Bi₃InSe₆ in R3m, no. 160 / HSE06 with spin-orbit coupling / linear spin-splitting coefficient at the conduction band minimum (HSE06): 2.39 eV Å / overall uniaxial spin fraction at the conduction band minimum in HSE06: 50 % / offset of the smallest direct gap above the band gap from the HSE06 hybrid functional with spin-orbit interaction: 0.00 eV / HSE06 overall share of valence-band-edge spins along a single axis: 50 % / ΔE_valley (VBM, HSE06): 0.000 meV / Rashba character of the spin texture around the conduction band minimum in HSE06: 100 %
CuPt-ordered GaAlAs₂ / HSE06 with spin-orbit coupling / linear spin-splitting coefficient at the conduction band minimum (HSE06): 0.14 eV Å / overall uniaxial spin fraction at the conduction band minimum in HSE06: 50 % / offset of the smallest direct gap above the band gap from the HSE06 hybrid functional with spin-orbit interaction: 0.00 eV / ΔE_valley (VBM, HSE06): 0.000 meV / Rashba character of the spin texture around the conduction band minimum in HSE06: 100 % / HSE06 Rashba fraction of the VBM spin texture: 0.00 %